Simulation summary

Sn3Pd12W [P4/mmm], neutral W-on-Sn antisite (W_Sn) (site 2 of 2), 32-atom simulation cell
functional: r2SCAN meta-GGA
average outward relaxation of the first-neighbor shell around the defect: -0.054 Å
largest displacement magnitude among host-lattice atoms: 0.092 Å

Si4GeSn3 [Pmm2], neutral Si vacancy (V_Si) (site 3 of 3), 32-atom simulation cell
functional: r2SCAN meta-GGA
average outward relaxation of the first-neighbor shell around the defect: -0.374 Å
largest displacement magnitude among host-lattice atoms: 0.606 Å

BiPtSb [P2_13], neutral Sb-on-Bi antisite (Sb_Bi), 24-atom simulation cell
functional: r2SCAN meta-GGA
average outward relaxation of the first-neighbor shell around the defect: -0.060 Å
largest displacement magnitude among host-lattice atoms: 0.061 Å

GaSnCsF6 [P1], neutral F vacancy (V_F) (site 4 of 6), 27-atom simulation cell
functional: GGA-PBEsol
average outward relaxation of the first-neighbor shell around the defect: -0.105 Å
largest displacement magnitude among host-lattice atoms: 0.666 Å

Sc6Ag5Cu [Immm], neutral Ag vacancy (next to 6 Ag and 8 Sc), 24-atom cell
functional: r2SCAN meta-GGA
average outward relaxation of the first-neighbor shell around the defect: -0.002 Å
largest displacement magnitude among host-lattice atoms: 0.088 Å

In4Ga2AlAs7 [R3m], neutral In vacancy (site 3 of 4), 56-atom cell
functional: r2SCAN meta-GGA
average outward relaxation of the first-neighbor shell around the defect: -0.332 Å
largest displacement magnitude among host-lattice atoms: 0.398 Å

Pt2TaSSe5 [P3m1], neutral Pt vacancy (V_Pt) (next to 3 S and 3 Se), 36-atom simulation cell
functional: r2SCAN+D3(BJ)
average outward relaxation of the first-neighbor shell around the defect: 0.098 Å
largest displacement magnitude among host-lattice atoms: 0.252 Å

Sn4Pb4Se3Te5 [Cm], neutral Pb vacancy (V_Pb) (site 1 of 3), 32-atom simulation cell
functional: r2SCAN meta-GGA
average outward relaxation of the first-neighbor shell around the defect: 0.123 Å
largest displacement magnitude among host-lattice atoms: 0.364 Å

Al7As6Sb [R3m], neutral As vacancy (V_As) (site 1 of 6), 42-atom simulation cell
functional: r2SCAN meta-GGA
average outward relaxation of the first-neighbor shell around the defect: -0.201 Å
largest displacement magnitude among host-lattice atoms: 0.618 Å

Pt5S4Se5Te [P3m1], neutral Se-on-S antisite (Se_S) (site 2 of 4), 45-atom simulation cell
functional: r2SCAN+D3(BJ)
average outward relaxation of the first-neighbor shell around the defect: 0.051 Å
largest displacement magnitude among host-lattice atoms: 0.074 Å

Ni3ZnSi2 [P6/mmm], neutral Zn-on-Si antisite, 36-atom cell
functional: r2SCAN meta-GGA
average outward relaxation of the first-neighbor shell around the defect: 0.072 Å
largest displacement magnitude among host-lattice atoms: 0.076 Å

Bi3Pd4 [I4/mmm], neutral Pd vacancy (V_Pd) (14-fold site), 35-atom simulation cell
functional: r2SCAN meta-GGA
average outward relaxation of the first-neighbor shell around the defect: -0.004 Å
largest displacement magnitude among host-lattice atoms: 0.115 Å

Al2TaTi3N2 [P3m1], neutral Al vacancy (V_Al) (next to 6 Al and 6 Ti), 32-atom simulation cell
functional: r2SCAN meta-GGA
average outward relaxation of the first-neighbor shell around the defect: -0.008 Å
largest displacement magnitude among host-lattice atoms: 0.063 Å

Zr3Hf2C2N3 [Cm], neutral N vacancy (V_N) (site 3 of 3), 30-atom simulation cell
functional: r2SCAN meta-GGA
average outward relaxation of the first-neighbor shell around the defect: 0.063 Å
largest displacement magnitude among host-lattice atoms: 0.093 Å

Hf2AsP [R3m], neutral Hf vacancy (V_Hf) (site 2 of 2), 52-atom simulation cell
functional: r2SCAN meta-GGA
average outward relaxation of the first-neighbor shell around the defect: -0.003 Å
largest displacement magnitude among host-lattice atoms: 0.097 Å

Fe2Pt [Fd-3m], neutral Fe vacancy, 24-atom cell
functional: r2SCAN meta-GGA
average outward relaxation of the first-neighbor shell around the defect: -0.162 Å
largest displacement magnitude among host-lattice atoms: 0.190 Å

Cu4In3AlO8 [C2/m], neutral Cu vacancy (2-fold site), 32-atom cell
functional: r2SCAN meta-GGA
average outward relaxation of the first-neighbor shell around the defect: -0.013 Å
largest displacement magnitude among host-lattice atoms: 0.113 Å

Ga6N5P [R3], neutral Ga vacancy (site 3 of 4), 24-atom cell
functional: r2SCAN meta-GGA
average outward relaxation of the first-neighbor shell around the defect: -0.678 Å
largest displacement magnitude among host-lattice atoms: 1.943 Å

SnGe12Si3 [Pm], neutral Si vacancy (V_Si) (site 3 of 3), 32-atom simulation cell
functional: r2SCAN meta-GGA
average outward relaxation of the first-neighbor shell around the defect: -0.549 Å
largest displacement magnitude among host-lattice atoms: 2.081 Å

Ag2Ni7 [P-31m], neutral Ni vacancy (V_Ni) (next to 6 Ag and 6 Ni), 27-atom simulation cell
functional: GGA-PBEsol
average outward relaxation of the first-neighbor shell around the defect: 0.000 Å
largest displacement magnitude among host-lattice atoms: 0.033 Å

Al8PAs5Sb2 [Cm], neutral As-on-Al antisite (As_Al) (site 8 of 8), 48-atom simulation cell
functional: HSE06 hybrid DFT
average outward relaxation of the first-neighbor shell around the defect: 0.128 Å
largest displacement magnitude among host-lattice atoms: 0.308 Å

Sc4RuInGa2 [R-3m], neutral In-on-Sc antisite (8-fold site), 32-atom cell
functional: r2SCAN meta-GGA
average outward relaxation of the first-neighbor shell around the defect: 0.022 Å
largest displacement magnitude among host-lattice atoms: 0.263 Å

CuMg7O8 [P4/mmm], neutral Mg vacancy (V_Mg) (site 3 of 4), 32-atom simulation cell
functional: r2SCAN meta-GGA
average outward relaxation of the first-neighbor shell around the defect: 0.114 Å
largest displacement magnitude among host-lattice atoms: 0.236 Å

Ba3Zr2TaO9 [P-3m1], neutral Zr-on-Ba antisite (site 2 of 2), 30-atom cell
functional: r2SCAN meta-GGA
average outward relaxation of the first-neighbor shell around the defect: 0.003 Å
largest displacement magnitude among host-lattice atoms: 0.737 Å